DFT results

AuCl3 in #14, +1.5% shear strain between [001] and [010] by rev-vdW-DF2 → optical transition energy (median) 3.809 eV, total energy per atom referenced to zero strain 0.215 meV/atom, stress in shear 0.174 GPa
Tl6WO12 in #148, +6.75% shear strain between [11-20] and [0001] by mTASK → optical transition energy (median) 5.333 eV
Sb2STe2 in #10, -2% uniaxial strain along [010] by r2SCAN+D3(BJ) → optical transition energy (median) 1.863 eV, total energy per atom referenced to zero strain 2.461 meV/atom, stress along the uniaxial loading direction (positive for tension) -1.324 GPa
AlSCl in #160, +1.6% uniaxial strain along [11-20] by rev-vdW-DF2 → optical transition energy (median) 7.559 eV, total energy per atom referenced to zero strain 1.344 meV/atom, stress along the uniaxial loading direction (positive for tension) 1.207 GPa
HfNb2WO10 in #75, at 10 GPa by MS-PBEl → optical transition energy (median) 7.238 eV
CsAgCdSe2 in #119 by rev-vdW-DF2 → optical transition energy (median) 4.538 eV
gamma-Ge3N4 in #227, -0.8% biaxial strain in the (110) plane by PBEsol → optical transition energy (median) 7.702 eV, total energy per atom referenced to zero strain 2.422 meV/atom, avg. in-plane stress (+ = tension) -4.561 GPa
ordered SnS0.5Te0.5 in #38 by LDA → optical transition energy (median) 1.494 eV
AsF3 in #40 by r2SCAN+D3(BJ) → optical transition energy (median) 9.928 eV
Sc4P2SbAsO16 in #71, -2.4% uniaxial strain along [010] by PBEsol → optical transition energy (median) 8.366 eV, total energy per atom referenced to zero strain 7.269 meV/atom, stress along the uniaxial loading direction (positive for tension) -9.251 GPa
γ-Si3N4 in Fd-3m, +1.5% biaxial strain in the (111) plane by PBEsol → optical transition energy (median) 9.666 eV, total energy per atom referenced to zero strain 8.972 meV/atom, avg. in-plane stress (+ = tension) 11.48 GPa
tetragonal perovskite SrSnO3, -1.2% uniaxial strain along [110] by PBEsol → optical transition energy (median) 8.368 eV, total energy per atom referenced to zero strain 1.416 meV/atom, stress along the uniaxial loading direction (positive for tension) -2.667 GPa
NaCuIn2Se4 in Aem2 by r2SCAN → optical transition energy (median) 3.787 eV, configurational energy (I-42m ordering taken as zero) 30.05 meV/atom
BaBF5 in #31 by r2SCAN → optical transition energy (median) 17.76 eV
Bi2InO4F in #12, +1.6% biaxial strain in the (001) plane by PBEsol → optical transition energy (median) 5.981 eV, total energy per atom referenced to zero strain 3.283 meV/atom, avg. in-plane stress (+ = tension) 2.764 GPa
In2Al5Sb6As in #160 by LAK → optical transition energy (median) 3.833 eV
Li2CuSbS4 in #7, -2% biaxial strain in the (001) plane by r2SCAN → optical transition energy (median) 5.258 eV, total energy per atom referenced to zero strain 3.882 meV/atom, avg. in-plane stress (+ = tension) -1.487 GPa
N in #20, at 0.5 GPa by rev-vdW-DF2 → optical transition energy (median) 10.86 eV
LiYO2 in #129, on the lattice of LiBiO2 by r2SCAN+D3(BJ) → optical transition energy (median) 8.668 eV
Pb3Te2Br2 in #12, -1.5% biaxial strain in the (001) plane by PBEsol → optical transition energy (median) 2.850 eV, total energy per atom referenced to zero strain 2.904 meV/atom, avg. in-plane stress (+ = tension) -0.816 GPa
Sr3MoO6 in #12 by PBEsol+U → optical transition energy (median) 7.175 eV
MgSnSi2O7 in #5 by r2SCAN → optical transition energy (median) 12.33 eV
ordered In0.5Sc0.5BN2 in #156, on the lattice of InAlB2N4 by PBEsol → optical transition energy (median) 6.495 eV
ordered Mg0.75Hg0.25Se0.5Te0.5 in #38 by GAM → optical transition energy (median) 4.831 eV
rhombohedral S by optPBE-vdW → optical transition energy (median) 5.340 eV
ordered In0.25Al0.5Ga0.25As0.5Sb0.5 in #8 by r2SCAN → optical transition energy (median) 3.905 eV
GaSbO4 in #13 by PBEsol → optical transition energy (median) 8.502 eV
orthorhombic Cu2ZnSiS4 by mBJ → optical transition energy (median) 6.852 eV
BiSeBr in #11 by r2SCAN+D4 → optical transition energy (median) 4.314 eV
PtTl2F6 in #164, +3% uniaxial strain along [1-100], other dimensions held by r2SCAN → optical transition energy (median) 7.177 eV, total energy per atom referenced to zero strain 1.316 meV/atom, stress along the uniaxial loading direction (positive for tension) 1.457 GPa
Mg6STe5 in #156 by r2SCAN → optical transition energy (median) 5.796 eV
Na2SnCl4I2 in I4/mmm by r2SCAN → optical transition energy (median) 7.869 eV